First-principles data

At the PET-OMAD-S (machine-learned potential) level, CaYIr2Ga (#44) shows a lowest q = 0 optical phonon frequency ν_opt (minus sign if imaginary) of 87.81 cm^-1.
At the HSE06 level, a (110) film of Ba2CaTeO6 (about 12 Å thick) shows an E_vac − E_VBM of 6.4 eV.
According to PBEsol, AgGa2AsTe2 (#119) (remark: doubtful: it relaxed to a cell whose proportions differ from the given one's by over 8%) has a bulk modulus of 55 GPa.
At the PBEsol level, a neutral interstitial O atom in Ca2La4As3N2 (#139) (simulation box of 33 atoms) shows a N(E) within ~0.4 eV of E_F of 0.143 states/eV per atom.
According to PBEsol, the (100) facet of Ca2AsH (#129) (film thickness 4.4 Å) has a surface energy σ of 0.6 J/m².
According to optB88-vdW, SnGe2 (Imma) has a N(E) within ~0.2 eV of E_F of 0.081 states/eV per atom.
According to SOGGA, the (110) facet of Ti4CO (#109) (film thickness 9.9 Å) has a N(E) within ~0.2 eV of E_F of 1.091 states/eV per atom.
According to LDA, the (100) facet of Zr2Ni2Ag (#127) (film thickness 10.5 Å) has a WF of 3.9 eV.